First-principles data

2D GeS (monolayer, SnS prototype), -4% equibiaxial strain, relaxation seeded with a polar structure
functional: HSE06 on r2SCAN+rVV10 geometries
remark: not checked against measurements
in-plane 2D polarization: 569 pC/m
effective charge of a metal atom over its polar displacement: 4.6 e

a-HfSiO4, one triplet O2 molecule, bottleneck of a single cell, ring of 2 Hf + 6 Si + 8 O, center 1.45 Å from nearest unperturbed host atom, min. contact O–O 2.42 Å
functional: rev-vdW-DF2 on r2SCAN+rVV10 geometries
remark: not checked against measurements; a learned potential made the glass; bonds of the glass change; the search can miss sites where the gas takes an electron or reacts
barrier to permeation (highest point of the easiest path through the glass, relative to the free gas): 0.82 eV
barrier to diffusion (highest point of the easiest path through the glass, relative to the lowest site): 1.09 eV

HfO2 + 12.5 at.% Lu (cation basis), orthorhombic Pbca, antipolar, with 3.12% of O sites empty to balance the dopant charge, stress-free, Hf28Lu4O62 SQS supercell, one configuration
functional: HSE06 on r2SCAN+rVV10 geometries
remark: not checked against measurements
highest filled level relative to the polar Pca21 phase's (aligned at the anions): -0.10 eV
lowest empty level relative to the polar Pca21 phase's (aligned at the anions): -0.06 eV

hydroxylated α-Al2O3(0001) slab carrying 15.3 bridging OH groups per square nanometer of surface, surface O atom (bonded to 2 Al, and to Ru of the adsorbate; accepting an H bond from O; 0.1 Å below the adsorbate-free surface's top heavy atom) beside the adsorbed product of the step O-H* + Ru(EtCp)2 → O-Ru(EtCp)* + EtCpH, adsorbed at an areal density of 0.73/nm²
functional: r2SCAN ΔSCF on r2SCAN+rVV10 geometries
remark: its lab check passed, but had no case like this; the product may have lower forms
core-level O 1s binding energy (from the vacuum level of the adsorbate-free surface, calibrated to one measured line): 532.90 eV
core-level O 1s binding-energy shift (relative to the substrate's own line): -1.34 eV
initial-state part of the O 1s shift (relative to the substrate's own line): -1.04 eV
final-state (screening) part of the O 1s shift (relative to the substrate's own line): -0.30 eV